Q: What does r²SCAN + transition-state theory with r²SCAN vibrations give for PdSi (Pnma) (0.2 at.% excess Si) (remark: this method missed its lab check on diffusion in compounds; a lower path may exist)?
A: The E_a(Pd, ∥ c, 300 °C) for net transport, non-tracer is 2.22 eV, the log₁₀(D_c / cm² s⁻¹) for net Pd transport at 100 °C (non-tracer) is -32.6, the log₁₀(D_c / cm² s⁻¹) for net Pd transport at 300 °C (non-tracer) is -22.6, the log₁₀(D_c / cm² s⁻¹) for net Pd transport at 400 °C (non-tracer) is -19.6, the pre-exponential factor of the net-transport (non-tracer) diffusion coefficient of Pd along the c axis is 0.001 cm²/s and the V_a of D_Pd parallel to the c-axis (net-transport diffusivity, not tracer) is 0.75 atomic volumes.

Task: estimate the r²SCAN + transition-state theory with r²SCAN vibrations result for PdAl (P2_13, #198) (Al-rich by 0.2 at.%) (remark: this method missed its lab check on diffusion in compounds).
Answer: diffusion activation energy Q of Pd for net transport, not tracer diffusion, at 300 °C 2.85 eV, log10 D_Pd (cm²/s) at 100 °C, net transport, not tracer -40.4, log10 D_Pd (cm²/s) at 300 °C, net transport, not tracer -26.9, log10 D_Pd (cm²/s) at 400 °C, net transport, not tracer -23.2, D_0 of Pd for net transport (not tracer diffusion) 0.01 cm²/s and V_a of D_Pd (net-transport diffusivity, not tracer) 1.02 atomic volumes

Task: estimate the r²SCAN + transition-state theory with r²SCAN vibrations result for Pd2Al3 (P-3m1, #164) (Pd-rich by 0.2 at.%) (remark: this method missed its lab check on diffusion in compounds; a lower path may exist).
Answer: Arrhenius activation energy of the basal-plane mass-transport diffusion coefficient of Pd (not the tracer coefficient) at 300 °C 2.21 eV, lg(D_⊥c/(cm²/s)) of Pd, net-transport non-tracer diffusivity, T = 100 °C -32.5, lg(D_⊥c/(cm²/s)) of Pd, net-transport non-tracer diffusivity, T = 300 °C -22.1, lg(D_⊥c/(cm²/s)) of Pd, net-transport non-tracer diffusivity, T = 400 °C -19.2, pre-exponential factor of the net-transport (non-tracer) diffusion coefficient of Pd in the basal plane 0.002 cm²/s and basal-plane activation volume ΔV* of the net-transport diffusion coefficient of Pd (not the tracer coefficient) 0.24 atomic volumes